Compound & Symmetry & Case & Functional & Remark & Result & experimental value \\
\hline
MoRuHg & I4mm & - & HSE & - & lowest zone-center optical phonon frequency (negative if imaginary) 77.16 1/cm & - \\
ordered Cd₀.₂₅Hg₀.₇₅Te & No. 38 & - & HSE & - & theoretical minimum direct energy gap 0.250 eV & - \\
Mg2CdN2 & I4/mmm & on the lattice of Mg2ZnN2 & r²SCAN & - & lowest zone-center optical phonon frequency (negative if imaginary) 100.4 1/cm & - \\
MgLa₂Al₇ & No. 115 & - & r²SCAN+D3(BJ)-ATM & - & average DOS within approximately ±0.2 eV of the Fermi level 0.505 states/eV per atom & - \\
silicon ditelluride & No. 72 & - & rVV10 & - & cell volume per atom 34.6 Å3/atom & - \\
Ti₆O & No. 162 & [112̄0] axis strained by +2%, remaining dimensions unchanged & HSE & - & lowest zone-center optical phonon frequency (negative if imaginary) 171.5 1/cm & - \\
Sn₃Ge₈Pb & No. 156 & under biaxial strain of -2.25% in the (112̄0) plane, other dimensions fixed & GFN1-xTB (tight binding) & - & strain energy per atom 12.63 meV/atom; mean biaxial stress (tension positive) -3.236 GPa & - \\
In₂AlNAs₂ & No. 119 & - & r²SCAN & - & E_f -0.24 eV atom⁻¹ & - \\
Al₂Y & No. 139 & - & MACE-MPA-0 (machine-learned potential) & - & E_f -0.26 eV atom⁻¹ & Al2Y (Fd-3m): formation enthalpy = -151 kJ/mol (298 K) \\
CuMnSb & No. 129 & - & MACE-MPA-0 (machine-learned potential) & - & cell volume per atom 17.5 Å3/atom & - \\
Mg2NbZn3 & P4/mmm & - & BEEF-vdW & - & average DOS within approximately ±0.2 eV of the Fermi level 0.443 states/eV per atom & - \\
InAl2P2Sb & P3m1 & +1.2% biaxial strain in the (0001) plane & vdW-DF2 & - & cell volume per atom 27.4 Å3/atom & - \\
Sn₂Cd₃Se₂Te₃ & No. 160 & - & r²SCAN+rVV10 & - & E_f -0.43 eV atom⁻¹ & - \\
Ga2B2As3Sb & Cm & - & r²SCAN & doubtful: differences from other cells or methods may come from unequal k-meshes, smearings or other settings & highest phonon frequency at q = 0 for the cell used in the calculation 611.2 1/cm & - \\
ZnAl₂SnN₄ & No. 82 & - & r²SCAN & - & mh* (harmonic average over directions) 0.595 m0 & - \\
PtPdCo₃Ni & No. 160 & - & PET-OMat-S (machine-learned potential) & - & θD^el 348.7 K & - \\
Ir₂PtCu₂Al₃ & No. 35 & - & GGA-PBEsol & - & resistivity ρ at 300 K 18.9 uOhm cm & - \\
LiVOsGe & No. 216 & - & GGA-PBEsol & - & E_f -0.33 eV atom⁻¹ & - \\
TiRu₃C & No. 221 & lattice fixed to that of ZrRu₃C & GGA-PBEsol & - & resistivity ρ at 300 K 19.6 uOhm cm & - \\
Al₃B₂As₅ & No. 44 & under biaxial strain of +3% in the (100) plane, other dimensions fixed & PET-MAD-S 1.6+D3(BJ) (machine-learned potential) & without LO-TO splitting & highest optical phonon frequency at Γ 560 1/cm & - \\
Ti₂N₂O & No. 139 & - & GGA-PBEsol & - & bulk modulus B0 179 GPa & - \\
Na₂HgSnSSe₃ & No. 8 & - & r²SCAN & doubtful & ⟨ε∞⟩ 5.322; mean long-wavelength refractive index 2.307 & - \\
TiHfCN & No. 119 & - & GGA-PBEsol & - & cell volume per atom 10.8 Å3/atom & - \\
ordered AlP₀.₂₅As₀.₅Sb₀.₂₅ & No. 111 & under uniaxial strain of -1.2% in the [110] direction & r²SCAN & - & theoretical E_gap 0.95 eV & - \\
SrLaPd6Au4 & Immm & - & r²SCAN+SOC & - & SrPd₃Au₂–LaPd₃Au₂ mixing energy (P6/mmm endmembers as reference) -6.070 meV/atom & - \\
Cd₅ZnS₄Se₂ & No. 156 & - & r²SCAN & - & theoretical minimum direct energy gap 1.158 eV & - \\
rhodium monoboride & No. 194 & - & revTPSS & - & cell volume per atom 10.0 Å3/atom & - \\
tetragonal silicon disulfide & No. 122 & - & vdW-DF3-opt1 & - & theoretical E_gap 3.10 eV & - \\
Na₂AgPoF & No. 123 & - & PBEsol+SOC & doubtful: it includes the strain energy of another functional's geometry & Na₃PoF–Ag₃PoF mixing energy (Pm3̄m endmembers as reference) -44.88 meV/atom & - \\
MgZn₅S₄Te₂ & No. 8 & - & r²SCAN & without LO-TO splitting & highest optical phonon frequency at Γ 346 1/cm & - \\
FeCo₄Ga₃ & No. 123 & - & HSE & doubtful & E_f -0.23 eV atom⁻¹ & - \\
Fr₂MoAgBr₆ & No. 225 & - & r²SCAN & - & cell volume per atom 33.1 Å3/atom & - \\